Calculated properties

ordered MgHf0.5Zr0.5O3 (P4/mmm, no. 123) was studied in DFT (PBEsol), where its volume equals 13.4 Å³ per atom.